Calculated properties

Q: What does DFT (PBE) give for strontium calcium titanium oxide (SrCaTi₂O₆) [I4̄2m]?
A: The volume is 12 Å³ per atom.